DFT results

Zr2Se3S3 (Pm) by diffusion Monte Carlo on cohesion (with LDA's fixed nodes) => DMC cohesive energy 4.91 eV atom⁻¹
Ca5TeS4 (I4/mmm) by diffusion Monte Carlo on cohesion (with LDA's fixed nodes) => DMC cohesive energy 4.57 eV atom⁻¹
BaP3 (P21/c) by diffusion Monte Carlo on cohesion (with LDA's fixed nodes) => DMC cohesive energy 3.76 eV atom⁻¹
B8O (Cm) by diffusion Monte Carlo on cohesion (with LDA's fixed nodes) => DMC cohesive energy 6.19 eV atom⁻¹